formula	space group	system	functional	remark	result
monoclinic CaBi2O4	C2/c	self-trapped hole (STH)	r²SCAN	-	self-trapping energy EST 0.61 eV; level position above the VBM 1.62 eV; distortion energy E_dist 1.01 eV; hopping barrier 0.30 eV
orpiment (arsenious sulfide)	-	self-trapped hole (STH)	r2SCAN+rVV10	no self-trapped carrier was found	self-trapping energy EST 0.00 eV
orthorhombic Ag2BiSbSe4	Imma	excess electron self-trapped as a small polaron	r²SCAN	no self-trapped carrier was found	self-trapping energy EST 0.00 eV
monoclinic Sb2AsS2	C2/m	excess electron self-trapped as a small polaron	r2SCAN+rVV10	no self-trapped carrier was found	self-trapping energy EST 0.00 eV
orthorhombic Rb2AgNbS4	Fddd	excess electron self-trapped as a small polaron	r2SCAN+rVV10	-	self-trapping energy EST 0.17 eV; level depth from the CBM (E_CBM − E) 0.55 eV; distortion energy E_dist 0.38 eV
hexagonal barium aluminum oxide	P6_3	excess electron self-trapped as a small polaron	r²SCAN	no self-trapped carrier was found	self-trapping energy EST 0.00 eV
2-MnP4	P-1	self-trapped electron	r²SCAN	no self-trapped carrier was found	self-trapping energy EST 0.00 eV
trigonal SrCu2GeS4	P3_221	self-trapped hole (STH)	r²SCAN	no self-trapped carrier was found	self-trapping energy EST 0.00 eV
sinoite (disilicon dinitride oxide)	-	self-trapped hole (STH)	r²SCAN	-	self-trapping energy EST 0.26 eV; level position above the VBM 1.13 eV; distortion energy E_dist 0.87 eV; hopping barrier 0.10 eV
orthorhombic Na3AgO2	Ibam	excess electron self-trapped as a small polaron	r²SCAN	no self-trapped carrier was found	self-trapping energy EST 0.00 eV
monoclinic Na3NdSc2Te6	C2/m	self-trapped hole (STH)	r2SCAN+rVV10	no self-trapped carrier was found	self-trapping energy EST 0.00 eV
orthorhombic KBi2CuS4	Cmc2_1	self-trapped hole (STH)	r²SCAN	-	self-trapping energy EST 0.08 eV; level position above the VBM 0.33 eV; distortion energy E_dist 0.25 eV
triclinic Cu2ZnSnSe3S	P1	excess electron self-trapped as a small polaron	r²SCAN	no self-trapped carrier was found	self-trapping energy EST 0.00 eV
AgGaTe2	I-42d	self-trapped hole	r2SCAN+rVV10	no self-trapped carrier was found	self-trapping energy EST 0.00 eV
tetragonal AgCuHgSiS4	I-4	self-trapped hole (STH)	r²SCAN	no self-trapped carrier was found	self-trapping energy EST 0.00 eV
orthorhombic Cd2ZnO3	Imm2	excess electron self-trapped as a small polaron	r²SCAN	no self-trapped carrier was found	self-trapping energy EST 0.00 eV
Sr3O(CO4)	I4/mcm	self-trapped electron	r²SCAN	-	self-trapping energy EST 0.38 eV; level depth from the CBM (E_CBM − E) 1.20 eV; distortion energy E_dist 0.82 eV; hopping barrier 0.05 eV
strontianite (strontium carbonate)	-	self-trapped hole (STH)	r²SCAN	-	self-trapping energy EST 0.79 eV; level position above the VBM 1.90 eV; distortion energy E_dist 1.11 eV; hopping barrier 0.25 eV
monoclinic CaS3O10	P2_1/c	excess electron self-trapped as a small polaron	r²SCAN	-	self-trapping energy EST 3.62 eV; level depth from the CBM (E_CBM − E) 6.08 eV; distortion energy E_dist 2.46 eV; hopping barrier 1.40 eV
MgZnSn2As4	I-4	self-trapped electron	r2SCAN+rVV10	no self-trapped carrier was found	self-trapping energy EST 0.00 eV
rhombohedral CsTmS2	R-3m	excess electron self-trapped as a small polaron	r2SCAN+rVV10	no self-trapped carrier was found	self-trapping energy EST 0.00 eV
CsLiCN2	P2/c	self-trapped hole	r²SCAN	-	self-trapping energy EST 0.39 eV; level position above the VBM 1.11 eV; distortion energy E_dist 0.72 eV
tetragonal AgInGeTe4	I-4	self-trapped hole (STH)	r2SCAN+rVV10	no self-trapped carrier was found	self-trapping energy EST 0.00 eV
monoclinic Ca3Al2N4	C2/c	self-trapped hole (STH)	r²SCAN	-	self-trapping energy EST 0.15 eV; level position above the VBM 0.74 eV; distortion energy E_dist 0.59 eV